Calculated properties

monoclinic hafnium oxide, complex of a hydrogen interstitial defect and tungsten at the hafnium position (H_i–W_Hf), charge 0, spin 1/2, about C1 symmetry, nucleus: Hf with 7 O at 2.04 to 2.25 Å, 3.31 Å from the atom with the most spin by HSE06 (remark: hardly checked against measurements for such a metal; the isotropic part lacks core polarization) → isotropic ¹⁷⁷Hf hyperfine coupling a 7.05 MHz, axial ¹⁷⁷Hf hyperfine coupling b (A∥ = a + 2b) 0.35 MHz
ordered Hf0.5Zr0.5O2 in Pc, complex of tantalum at the hafnium position and aluminum at the zirconium position (Ta_Hf–Al_Zr), polar orthorhombic phase, Hf and Zr in alternate (001) planes, charge -1, spin 1/2, about C1 symmetry, nucleus: Hf with 7 O at 2.09 to 2.32 Å, 3.42 Å from the atom with the most spin by r2SCAN on HSE06 geometries (remark: hardly checked against measurements for such a metal; the isotropic part lacks core polarization) → isotropic ¹⁷⁷Hf hyperfine coupling a 7.33 MHz, axial ¹⁷⁷Hf hyperfine coupling b (A∥ = a + 2b) -0.52 MHz
zircon-type hafnium silicate, complex of an oxygen vacancy and yttrium at the hafnium position (V_O–Y_Hf), charge 0, spin 1/2, about Cs symmetry, nucleus: Hf with 7 O at 2.06 to 2.24 Å, 3.14 Å from the atom with the most spin by r2SCAN on HSE06 geometries (remark: this charge is never the stable one; the isotropic part lacks core polarization) → isotropic ¹⁷⁷Hf hyperfine coupling a -6.94 MHz, axial ¹⁷⁷Hf hyperfine coupling b (A∥ = a + 2b) 1.92 MHz
quartz-type germanium dioxide, complex of phosphorus at the germanium position and hafnium at the germanium position (P_Ge–Hf_Ge), charge 0, spin 1/2, about C1 symmetry, nucleus: Hf with 5 O at 1.92 to 2.23 Å, part of the defect, 4.63 Å from the atom with the most spin by DD-PBE0 on HSE06 geometries (remark: this charge is never the stable one; the isotropic part lacks core polarization) → isotropic ¹⁷⁷Hf hyperfine coupling a 6.07 MHz, axial ¹⁷⁷Hf hyperfine coupling b (A∥ = a + 2b) 0.59 MHz
theta-Al2O3 in C2/m, Hf on Al's site next to Hf on Al's site, charge +1, spin 1/2, on the Al site with 6 O at a mean 1.93 Å and the Al site with 6 O at a mean 1.93 Å, about Cs symmetry, nucleus: Hf with 6 O at 2.02 to 2.15 Å, part of the defect and with the most spin, mean of 2 alike by r2SCAN on HSE06 geometries (remark: hardly checked against measurements for such a metal; the orbital term is left out, and may be large; the isotropic part lacks core polarization) → isotropic ¹⁷⁷Hf hyperfine coupling a -45.5 MHz, axial ¹⁷⁷Hf hyperfine coupling b (A∥ = a + 2b) -9.38 MHz
w-aluminum nitride, complex of hafnium at the aluminum position and germanium at the aluminum position (Hf_Al–Ge_Al), charge -1, spin 1/2, about Cs symmetry, nucleus: Hf with 4 N at 2.00 to 2.23 Å and 1 Ge at 2.59 Å, part of the defect and with the most spin by DD-PBE0 on HSE06 geometries (remark: hardly checked against measurements for such a metal; the orbital term is left out, and may be large; the isotropic part lacks core polarization) → isotropic ¹⁷⁷Hf hyperfine coupling a -20.7 MHz, axial ¹⁷⁷Hf hyperfine coupling b (A∥ = a + 2b) -8.64 MHz
hexagonal lanthanum oxide, complex of a native oxygen interstitial and hafnium at the lanthanum position (O_i–Hf_La), charge 0, spin 1/2, about Cs symmetry, nucleus: Hf with 5 O at 2.00 to 2.11 Å, part of the defect, 3.32 Å from the atom with the most spin by HSE06 (remark: this charge is never the stable one; the isotropic part lacks core polarization) → isotropic ¹⁷⁷Hf hyperfine coupling a -8.73 MHz, axial ¹⁷⁷Hf hyperfine coupling b (A∥ = a + 2b) 1.84 MHz